Computed values

AlCu2InNi2Zr2 (space group P-4m2) | r²SCAN | volume: 15.1 Å³/atom
HNaSe (space group R3m) | r²SCAN | shear modulus: 7.9 GPa | Young's modulus: 21.0 GPa | Poisson ratio: 0.32 | density: 2.95 g/cm³ | hydrostatic bulk modulus: 20.0 GPa | universal anisotropy index: 2.5
CsBF4 (space group Pnma) | r²SCAN | bulk over shear modulus: 2.53 | longitudinal sound speed: 2.70 km/s | transverse sound speed: 1.37 km/s | mean sound speed: 1.54 km/s | Debye temperature: 176 K | minimum lattice thermal conductivity: 0.45 W/(m K)
As2MnPd7Te2 (space group I4/mmm) | r²SCAN | states at the Fermi level: 0.38 per eV per atom
Y4Ag2In5 (space group P2/m) | r²SCAN | interband ε2 (3 eV): 13 | interband ε2 (5 eV): 5.9
AgCaGe2Zn (space group I-4m2) | r²SCAN | field gradient Vzz (Ca): 0.62 ×10²¹ V/m² | field gradient's asymmetry (Ca): 0.00 | quadrupole coupling size (Ca): 0.607 MHz | highest NQR line (Ca): 0.130 MHz | field gradient Vzz (Ag): -4.21 ×10²¹ V/m² | field gradient's asymmetry (Ag): 0.00
Mg4Pt5Zr (space group P4/mmm) | r²SCAN | states at Fermi level with spin-orbit coupling: 0.37 per eV per atom | cohesive energy with spin-orbit coupling: 4.71 eV/atom
InSr2 (space group Pnma) | r²SCAN | width of hyperbolic range: 0.00 eV | mean interband ε2 from 800 to 2500 nm: 24
BiLiO6Ti2 (space group R3) | r²SCAN | volume: 11.4 Å³/atom
SbSe3Sr (space group P212121) | r2SCAN+rVV10 shifted to the HSE06 gap | calculated onset above band gap: 0.29 eV | onset of direct absorption at 10 per μm: 1.60 eV | direct absorption at 589 nm: 23 per μm | efficiency of an ideal solar cell 0.5 μm thick by direct absorption: 23.6 %
Co3Ir2Rh (space group P21/m) | r²SCAN | magnetisation: 1.21 T | spin polarisation at Fermi level: -59 %
CuPSbSr2 (space group Cmc21) | r2SCAN+rVV10 | states at the Fermi level per eV per atom of its element (Sr 4d): 0.19 | states at the Fermi level per eV per atom of its element (Cu 3d): 0.25 | states at the Fermi level per eV per atom of its element (Sb 5s): 0.015 | states at the Fermi level per eV per atom of its element (Sb 5p): 0.61 | states at the Fermi level per eV per atom of its element (P 3p): 0.45
N2SiSr2 (space group Cmce) | HSE | calculated band gap: 0.00 eV
O24P6Sn2TiV3 (space group P1) | r2SCAN+U | nearest neighbours (P–O): 1.51 Å | nearest neighbours (V–O): 1.85 Å | nearest neighbours (Ti–O): 1.92 Å | nearest neighbours (Sn–O): 2.21 Å
ScNi2Zn3 (space group P6/mmm) | r²SCAN | resistivity times mean free path along worst axis: 10.6 ×10⁻¹⁶ Ω m²
MgPt2Au8 (space group C2/m) | r²SCAN | formation energy: -0.14 eV/atom